First-principles data

Formula	Space group	System	experimental value	Method	Remark	Result
ReAlSi	I4mm, no. 107	-	-	r2SCAN+rVV10	-	energy above the convex hull of competing phases 14 meV/atom
Li<sub>3</sub>Ti<sub>3</sub>V<sub>2</sub>Co<sub>5</sub>Ge<sub>5</sub>	Imm2, no. 44	-	-	HSE06	-	calculated electronic band gap 1.6 eV
Sr2LaTa3O11	Pn-3	-	-	PBE0	-	calculated lowest direct bandgap 2.69 eV; calculated E<sub>g</sub> (with SOC) 2.69 eV; density 7.33 g/cc; energy above the convex hull of competing phases 172 meV/atom
(111)-oriented Ag<sub>2</sub>PdWS<sub>4</sub> surface	P-42m, no. 111	-	-	r²SCAN	may be polar	surface energy σ 0.5 J/m²
(01-15)-oriented TiVO<sub>3</sub> surface	R-3, no. 148	-	-	r2SCAN+U	-	surface energy σ 1.5 J/m²
B2 Co2 Er1	#139	-	-	r²SCAN	4f moments left out	magnetization M 0.0 μ_B/atom
cristobalite-like BPO<sub>4</sub>	-	-	-	DD-r2SCANH	-	calculated electronic band gap 12.2 eV
Cd2In3Mo2S4	P-3m1	-	-	r2SCAN+rVV10	-	magnetization M 0.0 μ_B/atom
Cu<sub>2</sub>InSbS<sub>4</sub>	Cmc2<sub>1</sub>, no. 36	-	-	r2SCAN+rVV10	-	formation energy from the elements -0.4 eV/atom
ThZr2GeO8	P-421c	temperature: 300	-	Boltzmann equation in PET-MAD, on a structure that the potential relaxed and DFT didn't	-	wave-like tunneling fraction of κ<sub>L</sub> at 300 K from the Boltzmann transport equation with a machine learning potential 11.63 %; MLIP-BTE ratio of four-phonon to total scattering for heat-conducting modes at T = 300 K 3.6 %; mean free path above which phonons carry half of the heat at 300 K (Boltzmann transport, machine-learned potential) 16.1 nm; a-axis lattice thermal conductivity at 300 K (BTE, machine-learned potential) 4.79 W/m·K; MLIP-based phonon thermal conductivity in the b direction at 300 K from Boltzmann transport theory 4.79 W/m·K; c-axis κ<sub>lat</sub> at 300 K from Boltzmann transport with a machine-learned force field 2.22 W/m·K
HfBe<sub>2</sub>	P6<sub>3</sub>/mmc, no. 194	-	HfBe2 (P6/mmm): density 8.322 g/cm³ (X-ray density)	r²SCAN	-	density 8.33 g/cc; cohesive energy per atom 4.86 eV/atom; density of states at the Fermi level 0.216 per eV per atom
RbBaTiTaO6	P3m1	-	-	r²SCAN	-	magnetization M 0.0 μ_B/atom
Cs<sub>4</sub>NaLu<sub>3</sub>Ta<sub>2</sub>O<sub>12</sub>	P2<sub>1</sub>2<sub>1</sub>2, no. 18	-	-	r2SCANh	-	formation energy from the elements -2.9 eV/atom
wilkmanite (Ni<sub>3</sub>Se<sub>4</sub>)	-	-	-	r²SCAN	-	magnetization M 0.1 μ_B/atom
ordered Sn<sub>0.5</sub>Ge<sub>0.5</sub>Te	R3m, no. 160	-	-	strained cells' stresses (r2SCAN)	-	longitudinal modulus used as AMSET input 34 GPa
Sr<sub>3</sub>TeO<sub>6</sub>	P2<sub>1</sub>/c, no. 14	-	-	r2SCANh	-	calculated lowest direct bandgap 5.26 eV; density 5.46 g/cc; energy above the convex hull of competing phases 6 meV/atom